Computed values

rhombohedral BiSb₂As (R3m) | r²SCAN+rVV10 | ħω_p,a: 1.75 eV | b-axis plasma energy ħω_p: 1.75 eV | c-axis plasma energy ħω_p: 1.64 eV | maximum plasma frequency over all directions: 1.75 eV
Zr2Se3 (R-3) | r²SCAN+rVV10 | ħω_p,a: 3.31 eV | b-axis plasma energy ħω_p: 3.31 eV | c-axis plasma energy ħω_p: 1.21 eV | maximum plasma frequency over all directions: 3.31 eV